When monoclinic PtTe4W (P2/m, #10) is calculated with r2SCAN+rVV10, the density of states within about 0.2 eV of the Fermi level is 0.532 states/eV per atom.

When tetragonal O6RuSr2Ti (I4/m, #87) (+0.8% equibiaxial strain in (001)) is calculated with PBEsol (remark: doubtful: the run may have ended in a false, metastable or unconverged electronic or spin state), the density of states within about 0.2 eV of the Fermi level is 0.553 states/eV per atom and the largest spin moment on one atom is 0.004 μB.

When TiNbSi4 (F222) (+1.5% biaxial strain in the (100) plane) is calculated with PBE, the density of states within about 0.2 eV of the Fermi level is 0.279 states/eV per atom.

When trigonal CdMn3S4 (P-3m1, #164) (external pressure of 1.5 GPa) is calculated with PBEsol (remark: doubtful), the density of states within about 0.2 eV of the Fermi level is 0.050 states/eV per atom and the spin polarisation near the Fermi level is 1.35 %.

We ran LAK on ZrWC2 (P-6m2) and found that its density of states within about 0.2 eV of the Fermi level is 0.554 states/eV per atom and its mean Fermi velocity is 3.091 10⁵ m/s.

We ran LDA on MnGeSSe (Pm) and found that its density of states within about 0.2 eV of the Fermi level is 0.315 states/eV per atom, its spin polarisation near the Fermi level is 5.52 % and its largest spin moment on one atom is 4.088 μB.

When trigonal S2Se2SnV (P3m1, #156) (-4.5% uniaxial strain parallel to [1-100]) is calculated with optB88-vdW, the density of states within about 0.2 eV of the Fermi level is 0.320 states/eV per atom, the spin polarisation near the Fermi level is 67.88 % and the largest spin moment on one atom is 1.181 μB.

We ran PBEsol on VSi2 (I4/mmm) and found that its density of states within about 0.2 eV of the Fermi level is 0.413 states/eV per atom and its mean Fermi velocity is 4.951 10⁵ m/s.

When Pb4C3Ge (P-4m2) is calculated with r2SCAN (remark: doubtful), the density of states within about 0.2 eV of the Fermi level is 0.157 states/eV per atom.

We ran PBE+D3(BJ) on B2 MgLa (Pm-3m) and found that its density of states within about 0.2 eV of the Fermi level is 1.003 states/eV per atom and its mean Fermi velocity is 3.777 10⁵ m/s.

When rhombohedral C2TaTi (R-3m, #166) (-0.5% equibiaxial strain in (0001)) is calculated with r2SCAN, the density of states within about 0.2 eV of the Fermi level is 0.278 states/eV per atom and the mean Fermi velocity is 7.311 10⁵ m/s.

When Ga3AlN2AsP (Cm) (-1.5% biaxial strain in the (010) plane) is calculated with LDA, the density of states within about 0.2 eV of the Fermi level is 0.086 states/eV per atom, the energy relative to the unstrained cell is 4.776 meV/atom and the mean in-plane stress, positive in tension is -3.442 GPa.

When hexagonal MoNbSe2Te2 (P-6m2, #187) (external pressure of 4.5 GPa) is calculated with PBE (remark: doubtful: the average over energy may be far from the value at the Fermi level itself, and can even change the other way), the density of states within about 0.2 eV of the Fermi level is 0.786 states/eV per atom.

When hexagonal BaSe3V is calculated with PBE, the density of states within about 0.2 eV of the Fermi level is 0.735 states/eV per atom, the spin polarisation near the Fermi level is 70.45 % and the largest spin moment on one atom is 1.130 μB.

When orthorhombic AgIr (Cmmm, #65) is calculated with revPBE, the density of states within about 0.2 eV of the Fermi level is 1.026 states/eV per atom and the mean Fermi velocity is 3.912 10⁵ m/s.

We ran PBE on cubic PbSn (Pm-3m, #221) and found that its density of states within about 0.2 eV of the Fermi level is 0.638 states/eV per atom, its mean Fermi velocity is 12.18 10⁵ m/s and its energy relative to the I-4m2 structure is -32.85 meV/atom.

We ran r2SCAN on tetragonal AlBiLa2O6 (P4/mmm, #123) (remark: doubtful) and found that its density of states within about 0.2 eV of the Fermi level is 0.274 states/eV per atom.

When tetragonal CoCu2 (I4/mmm, #139) (+1% equibiaxial strain in (110)) is calculated with PBEsol, the density of states within about 0.2 eV of the Fermi level is 0.805 states/eV per atom, the mean Fermi velocity is 3.600 10⁵ m/s, the spin polarisation near the Fermi level is -60.94 %, the largest spin moment on one atom is 1.603 μB, the energy relative to the unstrained cell is 0.670 meV/atom and the mean in-plane stress, positive in tension is 1.244 GPa.

When monoclinic Cu2Ir2MoW3 (Pm, #6) (+3% equibiaxial strain in (010)) is calculated with r2SCAN, the density of states within about 0.2 eV of the Fermi level is 0.746 states/eV per atom, the energy relative to the unstrained cell is 39.22 meV/atom and the mean in-plane stress, positive in tension is 13.33 GPa.

We ran r2SCAN on trigonal AlBi3In2 (P3m1, #156) (remark: doubtful) and found that its density of states within about 0.2 eV of the Fermi level is 0.037 states/eV per atom.

When PdNi6 (Immm) (+1.6% biaxial strain in the (010) plane) is calculated with PBE, the density of states within about 0.2 eV of the Fermi level is 1.589 states/eV per atom, the spin polarisation near the Fermi level is -79.82 % and the largest spin moment on one atom is 0.713 μB.

We ran PBE on hexagonal LuNi5 (P6/mmm, #191) (applied [0001]–[11-20] shear of +1.12%) and found that its density of states within about 0.2 eV of the Fermi level is 1.023 states/eV per atom, its spin polarisation near the Fermi level is -33.17 %, its largest spin moment on one atom is 0.372 μB, its energy relative to the unstrained cell is 0.372 meV/atom and its shear stress is 0.795 GPa.

We ran r2SCAN on orthorhombic Co4Ir2MoW (Amm2, #38) and found that its density of states within about 0.2 eV of the Fermi level is 0.476 states/eV per atom, its spin polarisation near the Fermi level is 6.62 % and its largest spin moment on one atom is 1.207 μB.

When GeS (P63/mmc) is calculated with PBE, the density of states within about 0.2 eV of the Fermi level is 0.116 states/eV per atom and the energy relative to the rocksalt structure is 86.86 meV/atom.

We ran r2SCAN on tetragonal Al2Cu2Ti3 (I4mm, #107) (-1.5% equibiaxial strain in (001)) and found that its density of states within about 0.2 eV of the Fermi level is 0.658 states/eV per atom, its energy relative to the unstrained cell is 3.754 meV/atom and its mean in-plane stress, positive in tension is -2.447 GPa.

When orthorhombic AgMo (Cmmm, #65) (-2% equibiaxial strain in (100)) is calculated with r2SCAN, the density of states within about 0.2 eV of the Fermi level is 0.700 states/eV per atom, the mean Fermi velocity is 5.719 10⁵ m/s, the energy relative to the unstrained cell is 1.258 meV/atom and the mean in-plane stress, positive in tension is -0.621 GPa.

When Heusler Co2MnSb is calculated with r2SCAN (remark: doubtful), the density of states within about 0.2 eV of the Fermi level is 0.191 states/eV per atom and the spin polarisation near the Fermi level is 99.95 %.

When trigonal MoSSe3V (P3m1, #156) is calculated with PBE, the density of states within about 0.2 eV of the Fermi level is 0.159 states/eV per atom, the spin polarisation near the Fermi level is -27.91 % and the largest spin moment on one atom is 1.134 μB.

When cubic CaIn (Pm-3m, #221) is calculated with r2SCAN, the density of states within about 0.2 eV of the Fermi level is 0.444 states/eV per atom and the mean Fermi velocity is 9.592 10⁵ m/s.

When BiP3Se2Te4 (Imm2) is calculated with revPBE, the density of states within about 0.2 eV of the Fermi level is 0.488 states/eV per atom.

We ran PBEsol on hexagonal RuSiZr (P-62m, #189) and found that its density of states within about 0.2 eV of the Fermi level is 0.440 states/eV per atom.

We ran PBE+D3(BJ) on trigonal MoSe3TeTi (P3m1, #156) (lattice fixed to that of WMoSe3Te) and found that its density of states within about 0.2 eV of the Fermi level is 0.359 states/eV per atom.